DFT results

Task: estimate the DFT-r2SCAN result for monoclinic ordered Mg0.25Zn0.75S [Pm] (for T = 300 K).
Answer: median free path of the heat carriers 250 nm, median phonon group velocity (heat-carrying modes) 2.6 km/s and τ_median of heat-conducting phonons 88 ps

Task: estimate the DFT-r2SCAN result for ScSe2 [C2/m] (at 600 K).
Answer: median free path of the heat carriers 14 nm, median phonon group velocity (heat-carrying modes) 2.5 km/s and τ_median of heat-conducting phonons 4.7 ps

Task: estimate the r2SCAN+rVV10 result for BiCdSe2I [C2/m] (at 300 K).
Answer: median free path of the heat carriers 8.9 nm, median phonon group velocity (heat-carrying modes) 1.4 km/s and τ_median of heat-conducting phonons 6.7 ps

Task: estimate the DFT-r2SCAN result for trigonal Y6NiSi2S14 [P3] (for T = 300 K).
Answer: median free path of the heat carriers 41 nm, median phonon group velocity (heat-carrying modes) 3.1 km/s and τ_median of heat-conducting phonons 10 ps

Q: What does DFT-r2SCAN give for Sr2Sn [Pnma] (at 300 K)?
A: The median free path of the heat carriers is 12 nm, the median phonon group velocity (heat-carrying modes) is 1.6 km/s and the τ_median of heat-conducting phonons is 6.7 ps.

Q: What does DFT-r2SCAN give for antifluorite lithium selenide (for T = 300 K)?
A: The median free path of the heat carriers is 35 nm, the median phonon group velocity (heat-carrying modes) is 2.8 km/s and the τ_median of heat-conducting phonons is 12 ps.

Task: estimate the r2SCAN+rVV10 result for Sr2CaS3 [Immm] (at 300 K).
Answer: median free path of the heat carriers 47 nm, median phonon group velocity (heat-carrying modes) 2.8 km/s and τ_median of heat-conducting phonons 16 ps

Task: estimate the r2SCAN+U result for tetragonal MgFeCrO4 [P4122] (for T = 600 K).
Answer: median free path of the heat carriers 75 nm, median phonon group velocity (heat-carrying modes) 4.4 km/s and τ_median of heat-conducting phonons 15 ps

Q: What does r2SCAN+U give for V3OF5 [C2/m] (at 300 K)?
A: The median free path of the heat carriers is 24 nm, the median phonon group velocity (heat-carrying modes) is 3.1 km/s and the τ_median of heat-conducting phonons is 6.7 ps.

Q: What does r2SCAN+rVV10 give for rhombohedral K5CuSb2 [R-3m] (for T = 300 K)?
A: The median free path of the heat carriers is 4.7 nm, the median phonon group velocity (heat-carrying modes) is 1.8 km/s and the τ_median of heat-conducting phonons is 2.4 ps.

Task: estimate the DFT-r2SCAN result for BeSiP2 [I-42d] (at 300 K).
Answer: median free path of the heat carriers 640 nm, median phonon group velocity (heat-carrying modes) 4.7 km/s and τ_median of heat-conducting phonons 110 ps

Q: What does DFT-r2SCAN give for orthorhombic calcium orthogermanate (Ca2GeO4) [Fddd] (for T = 300 K)?
A: The median free path of the heat carriers is 32 nm, the median phonon group velocity (heat-carrying modes) is 3.3 km/s and the τ_median of heat-conducting phonons is 8.6 ps.

Q: What does DFT-r2SCAN give for orthorhombic YMoN3 [Pmc21] (for T = 300 K)?
A: The median free path of the heat carriers is 26 nm, the median phonon group velocity (heat-carrying modes) is 3.4 km/s and the τ_median of heat-conducting phonons is 7.5 ps.

Q: What does DFT-r2SCAN give for InGaS2 [I4/mcm] (at 300 K)?
A: The median free path of the heat carriers is 7.1 nm, the median phonon group velocity (heat-carrying modes) is 2.8 km/s and the τ_median of heat-conducting phonons is 2.1 ps.

Task: estimate the DFT-r2SCAN result for monoclinic NaGeTaO5 [C2/c] (for T = 300 K).
Answer: median free path of the heat carriers 6.7 nm, median phonon group velocity (heat-carrying modes) 2.8 km/s and τ_median of heat-conducting phonons 2.4 ps

Task: estimate the DFT-r2SCAN result for orthorhombic Ca3AsN [Pnma] (for T = 600 K).
Answer: median free path of the heat carriers 1.2 nm, median phonon group velocity (heat-carrying modes) 2.3 km/s and τ_median of heat-conducting phonons 0.59 ps

Task: estimate the DFT-r2SCAN result for BaGa4Sb2O12 [I4/m] (at 300 K).
Answer: median free path of the heat carriers 38 nm, median phonon group velocity (heat-carrying modes) 3.1 km/s and τ_median of heat-conducting phonons 14 ps

Task: estimate the r2SCAN+rVV10 result for tetragonal Ba4In2Se2S5 [P4/mbm] (for T = 300 K).
Answer: median free path of the heat carriers 24 nm, median phonon group velocity (heat-carrying modes) 1.9 km/s and τ_median of heat-conducting phonons 12 ps

Task: estimate the DFT-r2SCAN result for orthorhombic Y2HfS5 [Pnma] (for T = 600 K).
Answer: median free path of the heat carriers 17 nm, median phonon group velocity (heat-carrying modes) 2.8 km/s and τ_median of heat-conducting phonons 6.1 ps

Task: estimate the r2SCAN+U result for pyroxene NaGe2VO6 (for T = 300 K).
Answer: median free path of the heat carriers 16 nm, median phonon group velocity (heat-carrying modes) 3.2 km/s and τ_median of heat-conducting phonons 5.4 ps

Task: estimate the DFT-r2SCAN result for rhombohedral Y2CS [R-3m] (for T = 300 K).
Answer: median free path of the heat carriers 32 nm, median phonon group velocity (heat-carrying modes) 3.2 km/s and τ_median of heat-conducting phonons 9.9 ps

Q: What does DFT-r2SCAN give for trigonal BaSbAsO6 [P312] (for T = 300 K)?
A: The median free path of the heat carriers is 29 nm, the median phonon group velocity (heat-carrying modes) is 2.8 km/s and the τ_median of heat-conducting phonons is 11 ps.

Task: estimate the DFT-r2SCAN result for 18H-SiC [P3m1] (at 300 K).
Answer: median free path of the heat carriers 790 nm, median phonon group velocity (heat-carrying modes) 6.7 km/s and τ_median of heat-conducting phonons 110 ps

Task: estimate the DFT-r2SCAN result for Rh2Al5 [P63/mmc] (at 600 K).
Answer: median free path of the heat carriers 21 nm, median phonon group velocity (heat-carrying modes) 3.5 km/s and τ_median of heat-conducting phonons 4.3 ps